Computed values

Q: What does r2SCAN meta-GGA give for Zr migration by the vacancy mechanism in W2C (P-31m) (on W's site, paired with a vacancy of W) (remark: this method missed its lab check)?
A: The extrinsic diffusion activation energy (fixed vacancy concentration) is 3.02 eV.

Task: estimate the r2SCAN meta-GGA result for an extra Rh atom in amorphous La2Si2O7 (charge +3, mean over cells' lowest sites) (remark: a learned potential made the glass).
Answer: Bader charge on the Rh atom 1.26 e and total magnetic moment 1 μ_B